formula; case; method; remark; work function with the adsorbate [eV]
bare Rh(111) slab; adsorbed product of the step WCl4* → WCl3* + Cl* (earlier: WCl5 dissociates at its bond to Cl), at a coverage of 1.01/nm²; r²SCAN on r²SCAN+rVV10 geometries; the product may have lower forms; 5.27
bare Al(111) slab; adsorbed product of the step H2 → H* + H* (H2 dissociates at a bond to H), at a coverage of 0.91/nm²; r²SCAN on r²SCAN+rVV10 geometries; the product may have lower forms; 4.25
TiN(111), with a full layer of NH in the places of the next N; adsorbed product of the step N-H* + WF6 → N-WF5* + HF, coverage 1.08 per nm²; r²SCAN on r²SCAN+rVV10 geometries; "an idealized termination; the product may have lower forms"; 5.04
Ru(0001), with a quarter layer of O in hcp hollows (2×2); intact adsorbed CpH, coverage 0.99 per nm²; r²SCAN on r²SCAN+rVV10 geometries; a bond of the surface opens; 4.33
TaN(100) (cubic, clean, distorted); intact adsorbed O3, at a coverage of 0.65/nm²; r²SCAN on r²SCAN+rVV10 geometries; "the thin slab distorts; the surface is metastable, as it has a lower form; at best metastable, as a reacted form is lower"; 3.87
bare Pt(111) slab; reacted SiH4 (split into SiH (on Pt) and 3 × H (on Pt)), at a coverage of 0.94/nm²; r²SCAN on r²SCAN+rVV10 geometries; other products may be lower; 5.27